Simulation summary

According to r2SCAN+rVV10, tetragonal (P42/nmc) Hf0.75Zr0.25O2 doped with 6.25 at.% Si (cation basis) (zero stress, one Hf23Zr7Si2O64 special quasirandom structure (SQS)) (remark: the tetragonal cell is distorted, and is tetragonal only on average) has an effective coordination number around Si of 4.0, an average bond length of Si of 1.673 Å, an effective coordination number around Hf of 6.4, an average bond length of Hf of 2.123 Å, an effective coordination number around Zr of 6.6 and an average bond length of Zr of 2.138 Å.
According to PBEsol on HSE06 geometries, C on Si's site next to Mg on Si's site in β-Si3N4 [P63/m] (charge -1, spin 1/2, about C1 symmetry, nucleus: C with 3 N at 1.31 to 1.42 Å, part of the defect, 2.65 Å from the atom with the most spin) has an A_iso(¹³C) of 0.06 MHz, a ¹³C anisotropic hyperfine parameter b (A∥ = a + 2b) of 0.57 MHz and a N↑ − N↓ in the atom's Voronoi cell of -0.001 electrons.
At the DFT-PBEsol level, the palladium impurity at the asymmetric Σ9 CSL boundary on (111)/(-1-15), tilted about [1-10], in fcc Cu (1 solute atom per 1.00 nm²) (remark: the same calculation in r2SCAN missed its lab check) shows a solute binding energy at the most stable site relative to a substitutional site in bulk Cu, negative if bound of -0.25 eV.
At the r2SCAN with HSE06 band edges level, phosphorus at an interstitial site (P_i) in 4H-silicon carbide (optimal growth conditions for doping, P at 0 eV on a chemical-potential scale where the pure element is 0) (remark: a lower state may be missing; the guest may have taken a host atom's site; an unsure finite-size correction; not checked against measurements) shows a formation energy (charge +5, Fermi level at VBM) of 3.82 eV.
According to ωB97M-V//ωB97X-D3(BJ), the gas-phase reaction Mo(MeCp)(CO)(NO) + Si(OH)(OSiH3)3 → MoH(OSi(OSiH3)3)(MeCp)(CO)(NO) (second reactant: a molecular model of a lone silanol; surface modeled: silica) (remark: not checked against measurements) has a H(TS) − H(separated reactants) at 298 K on the singlet (S = 0) surface of -31.5 kJ/mol.
According to PBEsol at r2SCAN's lattice, the tantalum-hydrogen pair (Ta_Hf–H_i) in polar orthorhombic hafnium oxide [Pca21] (C1 geometry, q = 0) has a length of the defect's H-Ta bond of 1.796 Å.
At the DFT-HSE06 level, the yttrium-vacancy pair (Y_Al–Va_N) in wurtzite aluminum nitride [P63mc] (+2 charge state, S = 1/2, symmetry close to Cs) shows a spin population summed over all Al atoms of 0.55 electrons, a spin population summed over all N atoms of 0.25 electrons and a spin population summed over all Y atoms of 0.21 electrons.
According to ωB97M-V/C-PCM//B3LYP-D4 with no outer waters, aqueous ligand substitution ([Au(C3H4N2)(OH)] + C3H3N2⁻ = [Au(C3H3N2)2]⁻ + H2O) (ligand, in any protonation state: imidazole) (remark: the same calculation in ωB97M-V/SMD missed its lab check) has a log K for binding at 25 °C of 12.2.
According to HSE06-D3(BJ) on r2SCAN+rVV10 geometries, one N atom on freestanding graphene with an SW defect (remark: r2SCAN+rVV10 missed the one such barrier measured; bonds of the sheet break open; only between two bound sites, not for getting free; leaving the opening costs more; partly strain, at r2SCAN+rVV10's lattice constant) has a through-sheet barrier measured from the most strongly bound site of 2.37 eV.
At the r2SCAN+rVV10 level, the band of the N-H stretch of weakly hydrogen-bonded NH bonded to three Ga (one mode per cell) at the reacting site before the step N-H* + HfCl4 → N-HfCl3* + HCl on GaN(10-10), with one NH2 on each top Ga and one H on each top N (1.0 nm² cell) shows a harmonic frequency of 3332 cm^-1 and a vibrational wavenumber in the harmonic approximation with hydrogen exchanged for deuterium of 2434 cm^-1.
According to r2SCAN+rVV10, In/1T-PtSe2 monolayer (single adatom) (remark: this method missed its lab check on metal adatoms; may depend on the cell and k-mesh) has an energy change on adsorbing an isolated atom on the surface (negative if bound) of -1.818 eV.
At the r2SCAN+rVV10 level, the band of the Si-B stretch of BH2 bonded to Si (one mode per cell) at the reacting site after the step BH3(g) → BH2* + H* (at the two atoms of one dimer (bare Si and bare Si)) on clean (001) surface of Si0.25Ge0.75, 2×1-reconstructed (A_cell = 2.5 nm²) (remark: the product may have lower forms) shows a harmonic frequency of 696 cm^-1 and a vibrational wavenumber in the harmonic approximation with hydrogen exchanged for deuterium of 638 cm^-1.